Computed values

HSE06 on r2SCAN geometries predicts that an O atom (bonded to 3 In; 3.21 Å from the defect) at interstitial H (charge +1; as a hydroxyl; nearest metals In at 2.5 Å, In at 2.6 Å, Ga at 2.6 Å, In at 3.0 Å and In at 3.3 Å) in amorphous indium-gallium oxide (2:1 In:Ga) (remark: such values missed their lab check; a learned potential made the glass) has a NQCC C_Q for ¹⁷O of 5.64 MHz.

HSE06 on r2SCAN geometries gives an O atom (bonded to 2 In and 1 Ga; 3.44 Å from the defect) at an O vacancy holding one H (charge -1; as H on metal; the missing O was bonded to 2 Ga; nearest metals Ga at 1.4 Å, Ga at 1.7 Å, Ga at 2.6 Å, In at 2.9 Å and In at 3.5 Å) in amorphous In-Ga oxide (In:Ga = 1:2) (remark: such values missed their lab check; a learned potential made the glass; metals trap two of the electrons, and in HSE06 such forms are almost never as stable as charge +1) a NQCC C_Q for ¹⁷O of 3.81 MHz.

r2SCAN+rVV10 gives orthorhombic Pca2_1 Hf0.5Zr0.5O2 with Gd and Ge on 6.25% and 3.12% of the cation sites and compensating V_O on 1.56% of the O sites (0 GPa, Zr15Hf14Gd2GeO63 quasirandom supercell, single configuration, single domain, 1-axis on the long axis, 3-axis on the polarization vector as defined from cubic fluorite) (remark: not checked against measurements) a stiffness tensor element c44 of 73 GPa, a stiffness tensor element c55 of 68 GPa and a stiffness tensor element c66 of 109 GPa.

HSE06 on r2SCAN geometries gives an O atom (bonded to 2 Ga and 2 Zn; 3.40 Å from the defect) at an O vacancy holding two H (charge +2; as one H on metal and a hydroxyl; the missing O was bonded to 2 Ga and 1 Zn; nearest metals Ga at 1.9 Å, Ga at 1.9 Å, Ga at 2.9 Å, Zn at 3.0 Å and Zn at 3.3 Å) in amorphous gallium-zinc oxide (1:2 Ga:Zn) (remark: such values missed their lab check; a learned potential made the glass) a NQCC C_Q for ¹⁷O of -2.35 MHz.

PBEsol on HSE06 geometries gives a Si-on-Hf substitution adjacent to a C-on-O substitution in monoclinic HfO2 (P21/c, no. 14) (charge -1, spin 1/2, on the O site with 4 Hf at a mean 2.20 Å, about C1 symmetry, nucleus: Hf with 6 O at 2.02 to 2.31 Å and 1 C at 2.33 Å, 2.33 Å from the atom with the most spin) (remark: this charge is never the stable one) a Voronoi spin population of the atom of 0.022 electrons.

r²SCAN gives the polar Pca2₁ phase of ZrO2 with 3.12 cat.% Si and 3.12 cat.% Sn (cell relaxed to zero stress, single Zr30SiSnO64 SQS, all units switched together through Pbcm, oxygen penetrating the cation planes) (remark: the same calculation in r2SCAN+rVV10 missed its lab check; real films switch at far lower fields) a forward intrinsic coercive field (maximum-slope estimate from the switching path) of 16.6 MV/cm and an intrinsic coercive field for backward switching, from the steepest slope of the energy path of 17.4 MV/cm.

HSE06-D3//r2SCAN+rVV10 gives Ti(NMe2)4 adsorbed on GaN(0001), with OH on three in four of the top Ga atoms and H2O on the rest (coverage 0.95 per nm², reacted: TiC8H25N4 (with H from the surface, on O)) (remark: not checked against measurements; the slab has an unscreened polarization field; the surface is metastable, as it has a lower form; other products may be lower) an adsorption energy with surface reaction, referenced to the gas-phase molecule (exothermic negative) of -1.22 eV.

r²SCAN gives InAlP2 (P-4m2) with Sn on 6.25% of the Al sites (6.8×10²⁰ cm⁻³) (ordered alloy, periodic array of neutral dopants, at the undoped r2SCAN lattice, no spin-orbit coupling) (remark: not checked against measurements; its carriers are neither clearly free nor bound) a ΔEV on doping (host-core aligned) of -0.024 eV, an unfolded spectral weight of the valence band maximum of 99 %, a Sn share of the VB edge of 0.5 %, a minority-spin VBM minus majority-spin VBM of 0.015 eV, a change in CBM energy due to doping, with the host atom cores as reference of -0.031 eV and an unfolded weight at the conduction band edge Ec of 99 %.

ωB97X-D3(BJ) predicts that the gas-phase oxidative addition of H2S to Mo(CO)5 to form MoH(SH)(CO)5 has a S(TS) − S(separated reactants) at 298 K and 1 bar on the singlet spin surface of -137.1 J/(mol K) and a ΔE_ZPE (singlet TS minus separated reactants) of -0.1 kJ mol⁻¹.

PBEsol gives an Ag-on-Zn substitution in OZn (q = -1) a nearest-neighbor Ag–O distance of 2.23 Å and a d(Ag–O) for the 2nd–4th nearest O atoms of 2.28 Å.

DD-PBE0 on HSE06 geometries gives a Te-on-As substitution adjacent to an O-on-As substitution in AsGa (charge state +1, total spin 1/2, approximate point group C1) (remark: this charge is never the stable one) a summed spin population Σρ(As) of 0.33 electrons, a summed spin population Σρ(Ga) of 0.58 electrons, a summed spin population Σρ(O) of 0.08 electrons and a summed spin population Σρ(Te) of 0.01 electrons.

LAK on r2SCAN geometries predicts that an In atom (bonded to 6 O; 2.56 Å from the defect) at interstitial H (charge -1; as a hydroxyl; nearest metals Ga at 2.5 Å, In at 2.6 Å, Zn at 2.6 Å, Zn at 3.0 Å and In at 3.1 Å) in amorphous In-Ga-Zn-O (In:Ga:Zn = 3:2:1) (remark: such values missed their lab check, which had only other elements; a learned potential made the glass; it may ionize in a larger cell; metals trap two of the electrons, and in HSE06 such forms are almost never as stable as charge +1; includes a lasting rearrangement of the glass) has a C_Q(¹¹⁵In) of 119 MHz.

ωB97M-V//ωB97X-D3(BJ) gives the gas-phase ion-pair formation e⁻ + TeCl(OSiMe3) → TeCl⁻ + OSiMe3⁺ (rearranged) + e⁻ (remark: not checked against measurements) a 0 K thermochemical threshold energy of 6.44 eV.

binary-encounter-Bethe (BEB) theory on G0W0 levels//ωB97X-D3(BJ) gives gaseous SiOBr (name: bromooxosilicon) (remark: not checked against measurements) a total electron-impact ionization cross section at 100 eV of 8.25 Å², a total electron-impact ionization cross section at 200 eV of 6.44 Å², a total electron-impact ionization cross section at 500 eV of 3.73 Å² and a total electron-impact ionization cross section at 1000 eV of 2.24 Å².

HSE06 ΔSCF on r2SCAN+rVV10 geometries predicts that a C atom (bonded to 2 H, O and C) of intact adsorbed EtOH on C-type (bixbyite) In2O3(111) without adsorbates (coverage 0.56 × 10¹⁴ cm⁻²) (remark: not checked against measurements) has a C 1s CLS relative to the free EtOH molecule, C bound to 2 H, O and C of -0.23 eV.

binary-encounter-Bethe (BEB) theory on G0W0 levels//ωB97X-D3(BJ) gives gaseous TiCp(OMe)2 (name: (cyclopentadienyl)dimethoxotitanium) (remark: not checked against measurements) a total electron-impact ionization cross section at 50 eV of 24.3 Å², a total electron-impact ionization cross section at 70 eV of 25.9 Å², a total electron-impact ionization cross section at 100 eV of 25.4 Å², a total electron-impact ionization cross section at 200 eV of 20.5 Å², a total electron-impact ionization cross section at 500 eV of 12.2 Å² and a total electron-impact ionization cross section at 1000 eV of 7.46 Å².

ωB97M-V//r2SCAN+rVV10 predicts that the ligand transfer F* + TiCl4 → Cl* + TiFCl3, which hands Cl to a top Cd atom (originally bonded to 7 F) on CdF2(111) facet (1.50 nm² surface cell) (remark: not checked against measurements) has an E(most strongly bound state found) − E(separated reactants) of -2.29 eV and an E(separated products) − E(most strongly bound state found) of 1.29 eV.

r2SCAN ΔSCF predicts that an O atom (of a hydroxyl; neighbours Ga at 1.88 Å (which has 5 O), Zn at 2.01 Å (3 O); H at 0.969 Å; 0.97 Å from the defect) at interstitial H (charge -1; as a hydroxyl; nearest metals Ga at 2.4 Å, Zn at 2.5 Å, Zn at 3.1 Å, Ga at 3.1 Å and Zn at 3.2 Å) in amorphous gallium-zinc oxide (2:1 Ga:Zn) (remark: a learned potential made the glass; it may ionize in a larger cell; metals trap two of the electrons; without the cell's charged background, about 0.2 eV higher per unit of positive charge) has an O 1s chemical shift in binding energy, referenced to the average of all O sites in the defect-free film of 0.60 eV.

r²SCAN gives an O atom (bonded to 3 Ga; 3.19 Å from the defect) at an O vacancy (charge +2; the missing O was bonded to 1 In and 2 Ga; nearest metals Ga at 2.5 Å, In at 2.7 Å, In at 3.4 Å, Ga at 3.6 Å and Ga at 3.7 Å) in amorphous indium-gallium oxide (1:5 In:Ga) (remark: such values missed their lab check; a learned potential made the glass; includes a lasting rearrangement of the glass) a NQCC C_Q for ¹⁷O of 5.32 MHz and an electric field gradient asymmetry parameter of 0.69.

DD-r2SCAN + one-dimensional multiphonon theory with HSE06 coupling predicts that Re on Ti's site in rutile TiO2 (P42/mnm) (net spin 1 μB at charge +2 and 2 μB at charge +1, in a metastable form at charge +1) (remark: depends on the cell's size; from an extrapolated curve; other routes probably dominate; depends on where the coupling is taken; such values missed their lab check badly, and real capture can be far faster) has an electron capture cross section by direct multiphonon emission at 300 K for the defect in charge state +2 of 5.9e-19 cm².

HISS gives a Si dangling bond (backed by three O) with added O near the interface of SiO2 on Si0.5Ge0.5(001) strained to Si (3.2 Å deep in a-SiO2, measured from interface 2) (remark: one site in one model; the site was built around H, so may be tight; a lower structure may be missing; the passivant also bonds to other atoms; not checked against measurements) a passivation reaction energy relative to O2 molecules, with the Fermi level at Si0.5Ge0.5 midgap (negative if exothermic) of -4.88 eV and a passivation reaction energy (negative if exothermic) from H2O, releasing H2 (Fermi level at mid-gap of Si0.5Ge0.5) of -2.12 eV.

HSE06 predicts that B on Si's site with added H near the interface of SiO2 on Si0.75Ge0.25(001) strained to Si (3.5 Å into the Si0.75Ge0.25 from interface 1) (remark: one site in one model; one charge is only metastable; this method missed its lab check) has a 0/-1 CTL relative to the Si0.75Ge0.25 VBM of 1.10 eV.

ωB97X-D3(BJ) gives the transition state of the gas-phase protolysis TaCp(CO)4 + HCOOH → Ta(HCOO)(CO)4 + CpH (singlet-state reaction) a magnitude of the imaginary wavenumber of 1410 cm-1 and a Hirshfeld charge of the first reactant fragment of 0.07 e.

RPBE + transition-state theory with r2SCAN vibrations gives MoSi2 (I4/mmm, no. 139) (stoichiometric composition) (remark: the same calculation in r2SCAN missed its lab check on diffusion in compounds; may not be converged with the cell's size; a lower path may exist) an activation energy for net-transport (non-tracer) diffusion of Si along the c axis at 300 °C of 3.22 eV, a base-10 logarithm of the net-transport diffusion coefficient of silicon along [001], as distinct from its tracer value, in cm²/s at 100 °C of -44.0, a base-10 logarithm of the net-transport diffusion coefficient of silicon along [001], as distinct from its tracer value, in cm²/s at 300 °C of -28.8 and a base-10 logarithm of the net-transport diffusion coefficient of silicon along [001], as distinct from its tracer value, in cm²/s at 400 °C of -24.6.